compound	space group	case	method	average volume per atom [Å^3/atom]
ordered GaP₀.₂₅As₀.₇₅	Cm	-	PET-MAD-S 1.6 (machine-learned potential)	22.1
cubic perovskite MgSnO₃	-	-	LDA	12.6
ordered Ge₀.₅Si₀.₅O₂	F4̄3m	-	PBEsol	18.9
TaNb3As2P2	Cm	+1% biaxial strain in the (001) plane	PET-OMat-S (machine-learned potential)	17.2
Hf₂NbNiSi₄	Pm	-	r2SCAN+rVV10	15.3
MgZnGeO₄	I2₁2₁2₁	-1.2% uniaxial strain along [010]	rigid-ion Morse (force field)	12.2
ordered InP₀.₅Sb₀.₅	R3m	-	PET-OMat-S (machine-learned potential)	31.4
PdMg₄	Ccce	-	PBEsol	21.8